DFT results

| Crystal | Space group | Case | Functional | Result |
|---|---|---|---|---|
| cubic cobalt beryllium silicide (Co2BeSi) | Fm-3m | - | r2SCAN meta-GGA | density 6.85 g/cm^3; energy above the convex hull of competing phases -53 meV/atom; cohesive energy per atom 4.98 eV/atom; N(E_F) 0.28 per eV per atom |
| cubic cobalt monotelluride | F-43m | - | r²SCAN+rVV10 | average volume per atom 25.7 A^3/atom |
| YS2 | P21/c | temperature: 300 | Boltzmann equation in PET-MAD, on a structure that the potential relaxed and DFT didn't | average κ_L at 300 K (MLIP, BTE) 2.88 W/(m·K); lattice thermal conductivity along the most conductive direction at 300 K from the Boltzmann transport equation with a machine-learned potential 3.29 W/(m·K); lattice thermal conductivity along the least conductive direction at 300 K (BTE, machine-learned potential) 2.55 W/(m·K); ratio of largest to smallest principal lattice thermal conductivity at 300 K from the phonon Boltzmann equation with a machine-learnt potential 1.29; average isotopically pure lattice thermal conductivity at 300 K (BTE, machine-learning potential) 2.89 W/(m·K); mean ratio of phonon linewidth to phonon frequency at 300 K from the Boltzmann equation with MLIP force constants 1.78 % |
| tetragonal bismuth orthoarsenate | I41/amd | temperature: 300 | Boltzmann equation in r²SCAN | avg. lattice thermal conductivity (LTC) at 300 K with the r2SCAN meta-GGA 3.13 W/(m·K); r2SCAN BTE phonon thermal conductivity κ_ph in the direction of poorest heat conduction at 300 K 2.55 W/(m·K); κ_L anisotropy (max/min) at 300 K from the r²SCAN phonon BTE 1.67; ⟨Γ/ω⟩ (phonon BTE, r2SCAN, 300 K) 3.21 %; relative coherence contribution to the lattice thermal conductivity at 300 K (BTE, r2SCAN) 12.43 % |
| Au5Sb2 | R-3m | - | rev-vdW-DF2 | density 13.38 g/cm^3; energy above the convex hull of competing phases 63 meV/atom; N(E_F) 0.40 per eV per atom |
| orthorhombic calcium silver oxide (CaAgO2) | Cmce | - | HSE06 hybrid DFT | calculated bandgap 0.50 eV |
| Ti4AlSiN2 | Pmmn | - | r2SCAN meta-GGA | net magnetic moment μ 0.00 Bohr magnetons per atom |
| rhombohedral thorium vanadium nitride (ThVN3) | R3c | temperature: 300 | HSE06 hybrid DFT | HSE06 BTE lattice thermal conductivity κ_L in the best-conducting direction at 300 K 4.57 W/(m·K); directionally averaged lattice thermal conductivity κ_L of the isotopically pure crystal at 300 K from the HSE06 phonon BTE 4.56 W/(m·K); fractional four-phonon scattering rate Γ_4/Γ_tot of heat-carrying phonons at 300 K from the HSE06 Boltzmann transport equation (BTE) 5.6 %; phonon MFP at 50% of cumulative κ_L at 300 K from the HSE06 Boltzmann transport equation 16.6 nm; κ_L along a at 300 K (HSE06, BTE) 4.57 W/(m·K); lattice thermal conductivity along the b axis at 300 K from the Boltzmann transport equation with HSE06 4.57 W/(m·K) |
| Cs12Cd13Te22 | P2 | - | r²SCAN+rVV10 | heat of formation -0.81 eV/atom |
| Rh3Sn2Ge | P-6 | - | r2SCAN meta-GGA | density 9.30 g/cm^3; energy above the convex hull of competing phases 71 meV/atom; cohesive energy per atom 4.91 eV/atom; N(E_F) 0.28 per eV per atom |
| cubic PtSiS | P213 | - | optB86b-vdW | net magnetic moment μ 0.00 Bohr magnetons per atom |
| orthorhombic thallium aluminum arsenide (TlAl3As4) | Pmn21 | - | HSE06 hybrid DFT | calculated minimum direct band gap 1.60 eV |